Calculated properties

monoclinic (P21/c) Hf0.5Zr0.5O2 with Tm on 12.5% of the cation sites and compensating vacancies on 3.12% of the O sites, stress-free, one quasi-random Hf14Zr14Tm4O62 cell by r2SCAN+rVV10 => mean Bader net atomic charge on thulium 2.21 e, mean Bader net atomic charge on hafnium 2.71 e, mean Bader net atomic charge on zirconium 2.68 e, mean Bader net atomic charge on oxygen -1.36 e